{"compound": "TiAl", "space_group": "No. 123", "system": "randomly distributed Al vacancies, defect-to-lattice-site ratio 2.9:100, corresponding to 6% of the aluminum positions", "method": "r²SCAN on PBEsol geometries", "approximate percentage of the projected density of states at E_F on Ti atoms [%]": 98, "approximate percentage of the projected density of states at E_F on Al atoms [%]": 2}
{"compound": "the reaction SiFCH3* → CH3* + SiF* on Si-terminated C49-TiSi2(021) (axes a < c < b)", "method": "r²SCAN+rVV10//rev-vdW-DF2", "remark": "the same calculation in rev-vdW-DF2 missed its lab check", "reaction barrier measured from the adsorbed reactant [eV]": 1.23}
{"compound": "NiSi", "space_group": "No. 62", "system": "free-standing [100] nanowire (d = 0.77 nm), 20 atoms per unit cell, composition Ni10Si10", "method": "DFT (r2SCAN)", "remark": "not checked against measurements; partly reconstructed from the ideal cut", "formation energy per atom relative to the parent bulk crystal at 0 K [eV/atom]": 0.772, "excess energy per unit nominal surface area at 0 K [J m⁻²]": 2.00}
{"compound": "Al(CH3)ClI* → Al(CH3)I* + Cl* on the Al-terminated Al3Ti(110) surface", "method": "harmonic transition-state theory on RPBE//rev-vdW-DF2", "log10 of the forward rate constant in s⁻¹ at 200 °C": 10.8, "log10 of the forward rate constant in s⁻¹ at 300 °C": 11.2, "log10 of the forward rate constant in s⁻¹ at 400 °C": 11.4, "lg(k_rev/s⁻¹) at 300 °C, site-normalised, unit coverages": 12.0, "base-10 logarithm of the reactive sticking coefficient at 300 °C": 0.0}